GGA-PBEsol gives a (111)-oriented A15 IrTi3 surface (space group Pm-3n) a surface energy of 2.30 J/m².
r²SCAN predicts that the (21-30) surface of Sc3Ir2In3 (space group P-62m) has a surface energy of 1.39 J/m².
r²SCAN gives a (03-1)-oriented Cu13Ga2 surface (space group P-1) a surface energy of 1.38 J/m².
r²SCAN gives a (01-12)-oriented delafossite silver aluminate surface (space group R-3m) a surface energy of 0.99 J/m².
r²SCAN gives the (-111) surface of Na2Te4O9 (space group P-1) a surface energy of 0.32 J/m².
r2SCAN+rVV10 predicts that a (201)-oriented CaPb3Se4 surface (space group Cmmm) has a surface energy of 0.40 J/m².
r2SCAN+rVV10 predicts that a (110)-oriented Al11NO15 surface (space group Cm) has a surface energy of 1.96 J/m².
r²SCAN predicts that a (10-12)-oriented BrCl2Na3 surface (space group P-3m1) has a surface energy of 0.18 J/m².
r²SCAN predicts that a (010)-oriented AsGaNi2 surface (space group P21/c) (no spin) has a surface energy of 1.27 J/m².
r²SCAN gives the (121) surface of HoCd4 (space group Imma) a surface energy of 0.79 J/m².
r²SCAN gives a (321)-oriented Co4Ge7Ti4 surface (space group I4/mmm) (no spin) a surface energy of 1.76 J/m².
r²SCAN predicts that the (112) surface of Ba3SrCa2Mo2O12 (space group P-4m2) has a surface energy of 1.05 J/m².
r2SCAN+rVV10 predicts that the (010) surface of Ca5Ga2Sb6 (space group Pbam) has a surface energy of 0.76 J/m².
r2SCAN+rVV10 predicts that the (10-1) surface of alacranite (As8S9) (space group P2/c) has a surface energy of 0.18 J/m².
r2SCAN+rVV10 gives a (102)-oriented GeIn2Se surface (space group I-42d) a surface energy of 0.64 J/m².
r2SCAN+U gives a (100)-oriented monoclinic double perovskite CrO6SbSr2 surface (space group C2/m) a surface energy of 1.42 J/m².
r²SCAN predicts that a (112)-oriented AlFe3Pt4 surface (space group Pmmm) has a surface energy of 1.64 J/m².
r²SCAN predicts that a (221)-oriented B2 AuZn surface has a surface energy of 0.94 J/m².
r²SCAN gives the (010) surface of Pt4Si (space group Pbcm) a surface energy of 1.42 J/m².
r²SCAN gives a (001)-oriented AlLa2Ni4Si3 surface (space group P4mm) (no spin) a surface energy of 1.23 J/m².
r²SCAN predicts that a (20-21)-oriented GeN2Ti3 surface (space group P63/mmc) has a surface energy of 1.68 J/m².
r²SCAN predicts that a (110)-oriented Bi2Cs2Zr surface (space group Ibam) has a surface energy of 0.15 J/m².
r2SCAN+rVV10 predicts that a (001)-oriented C6H14N4 surface (space group C2/c) has a surface energy of 0.20 J/m².
r²SCAN predicts that a (110)-oriented HgRb2SnTe4 surface (space group I-42m) has a surface energy of 0.19 J/m².